Computed values

- Sn₃Te₄ in R-3m, rhombohedral: r²SCAN+rVV10 modulus of rigidity 9 GPa, Young's modulus 24 GPa
- TiRh₃Zn₂ in Cmmm, orthorhombic: r²SCAN+rVV10 modulus of rigidity 90 GPa, Young's modulus 236 GPa